Computed values

Calculations on K2YBiSe3S (Pm) with HSE06 hybrid DFT yield a mean atomic volume of 29 Å^3/atom.
Calculations on CdSiN2 (I-42d) (at 20 GPa) with PET-OMat-S (machine-learned potential) yield a mean atomic volume of 11 Å^3/atom.
With HSE06 hybrid DFT, we obtain for Mg2Pd3Sb (P-3m1) (+1.2% biaxial strain in the (0001) plane) a mean atomic volume of 17 Å^3/atom.
With PET-OMat-S (machine-learned potential), we obtain for tetragonal SrHfO3 (I4/mcm) (-1.5% biaxial strain in the (110) plane) a mean atomic volume of 14 Å^3/atom.
With PET-OMat-S (machine-learned potential), we obtain for GaCo₃Sc₂ (R-3m, no. 166) a mean atomic volume of 14 Å^3/atom.
With SCAN, we obtain for AgTaSc (P4/nmm, no. 129) a mean atomic volume of 19 Å^3/atom.
With r²SCAN+SOC, we obtain for VCuPd2 (P4/mmm) a mean atomic volume of 14 Å^3/atom.
Calculations on FeTi₃ (Immm, no. 71) with r2SCAN meta-GGA yield a mean atomic volume of 15 Å^3/atom.
With PBEsol+D3(BJ), we obtain for CdAg₂GeS₄ (I-4, no. 82) a mean atomic volume of 22 Å^3/atom.
With DFT-LDA, we obtain for GeSn₆C (P3m1, no. 156) a mean atomic volume of 27 Å^3/atom.
Calculations on CdPb₂S₃ (Immm, no. 71) (+4.5% biaxial strain in the (001) plane) with HSE06 hybrid DFT yield a mean atomic volume of 26 Å^3/atom.
With rVV10, we obtain for NbMoVS₆ (Cm, no. 8) (+1% biaxial strain in the (001) plane) a mean atomic volume of 19 Å^3/atom.
With MACE-MPA-0 (machine-learned potential), we obtain for Ba₃GeS₂O₃ (R3m, no. 160) a mean atomic volume of 25 Å^3/atom.
With PET-OMat-S+D3(BJ) (machine-learned potential), we obtain for La₄N₂O₃ (C2/m, no. 12) a mean atomic volume of 19 Å^3/atom.
With vdW-DF3-opt1, we obtain for CaZnSi (P4/nmm) a mean atomic volume of 20 Å^3/atom.
With HSE06 hybrid DFT, we obtain for WHgZnO₄ (Cc, no. 9) a mean atomic volume of 15 Å^3/atom.